Calculated properties

Task: estimate the r2SCAN meta-GGA result for MoTa2N5 (C2).
Answer: energy of formation -0.94 eV per atom

Task: estimate the r2SCAN meta-GGA result for SnCr2BaS5 (P-1).
Answer: energy of formation -1.24 eV per atom